Computed values

With HSE, we obtain for Ca_ad on free-standing ML 2H-WS₂ (remark: such sites, shapes and spins missed their lab check) a vertical height of Ca above the outermost atomic layer of the monolayer, charge state +1 of 2.13 Å and a Bader (QTAIM) charge of the Ca atom, q = +1 of 1.20 e.